DFT results

* Sr2Pd3P3 (Immm), (100) face, Sr2Pd3P3-terminated, with Sr2Pd3P3 beneath: r2SCAN meta-GGA tensile surface stress averaged over directions 0.8 N/m
* Cu6Ge (R-3m), (11-20) face, Cu6Ge-terminated, with Cu6Ge beneath: r2SCAN meta-GGA tensile surface stress averaged over directions 2.4 N/m
* V2P5O16 (P2/c), (010) face, terminated by 2 O, with 2 O beneath: r2SCAN meta-GGA tensile surface stress averaged over directions 1.3 N/m
* Cs2PaF7 (C2/c), (001) surface, ending in F over F and Cs: r2SCAN meta-GGA tensile surface stress averaged over directions 0.4 N/m
* CuB2S4O16 (P-1), (-111) face, terminated by half a plane of O, with 2 O, B, O, half a plane of O and O beneath: r2SCAN meta-GGA tensile surface stress averaged over directions 0.4 N/m
* white tin (Sn), (110) face, Sn-terminated, with Sn beneath: r2SCAN meta-GGA tensile surface stress averaged over directions 1.2 N/m
* ErFe2Ge2 (I4/mmm), (103) face, Fe-terminated, with Ge beneath: r2SCAN meta-GGA tensile surface stress averaged over directions 0.9 N/m
* U3Ni4Si4 (Immm), (011) face, terminated by half a plane of U, with Ni and Si beneath: r2SCAN meta-GGA tensile surface stress averaged over directions 0.5 N/m
* ordered Ba0.75Sr0.25TiO3 (I4mm), (100) face, terminated by half a plane of Ti4O8, with Ba3SrO4 beneath: r2SCAN meta-GGA tensile surface stress averaged over directions 2.4 N/m
* SrCu4As2 (R-3m), (0001) face, terminated by half a plane of Sr, with As beneath: r2SCAN meta-GGA tensile surface stress averaged over directions 0.6 N/m
* MoSi2-type Hf2Cu (I4/mmm), (103) surface, ending in Hf2Cu over Hf2Cu: r2SCAN meta-GGA tensile surface stress averaged over directions 2.0 N/m
* IrF5 (C2/c), (110) face, F-terminated, with F and F beneath: r²SCAN+rVV10 tensile surface stress averaged over directions 0.0 N/m